DFT results

We ran r2SCAN on ZnSiO$_3$ (space group R3c, rhombohedral) and found that its hole mass (harmonic mean over directions) is 1.984 m_e.

When a Sn$_{As}$ center in löllingite-type RuAs$_2$ (1-in-16 replacement) is calculated with PBEsol, the substitution energy is 1.2 eV.